Calculated properties

When the C vacancy in 3C-SiC (3C polytype, charge +1, spin 1/2, about Cs symmetry, nucleus: Si with 3 C at 1.86 to 1.90 Å, 3.04 Å from the atom with the most spin) is calculated with r2SCAN on HSE06 geometries (remark: the isotropic part lacks core polarization), the isotropic ²⁹Si hyperfine coupling a is -127 MHz and the axial ²⁹Si hyperfine coupling b (A∥ = a + 2b) is -15.9 MHz.
When a substitutional As impurity neighboring a vacancy in Si-I (charge 0, spin 1/2, about Cs symmetry, nucleus: Si with 4 Si at 2.36 Å, 5.92 Å from the atom with the most spin, mean of 2 alike) is calculated with DD-PBE0 on HSE06 geometries (remark: the isotropic part lacks core polarization), the isotropic ²⁹Si hyperfine coupling a is -11.6 MHz and the axial ²⁹Si hyperfine coupling b (A∥ = a + 2b) is -1.97 MHz.